First-principles data

With PBEsol at r2SCAN's lattice, we obtain for a pair made of silicon substituting for aluminum and silicon substituting for aluminum in zinc-blende AlAs in F-43m, #216 (charge 0, Cs symmetry, local vibrational mode: the highest of 6 found about its light atoms) (remark: the defect has a further local mode, which wasn't calculated; may lie within the host's longitudinal optical band) a harmonic vibrational frequency (64-site supercell, single k-point) of 401 1/cm.
With rev-vdW-DF2, we obtain for the band of the Ru-O stretch of O bonded to Mo and Ru (mixed with the Mo-Cl stretch of Cl bonded to Mo; the higher in wavenumber of 2 such; one mode per cell) at the reacting site after the step MoO2Cl2 → MoO2Cl* + Cl* on Ru(0001) (clean) (slab model with a cell area of 1.0 nm²) (remark: such values missed their lab check in r2SCAN+rVV10; the product may have lower forms) an ω<sub>harm</sub> of 418 1/cm.